Ga4Al2N4SbP (Cm) | r²SCAN+SOC | volume per atom 15 Å3/atom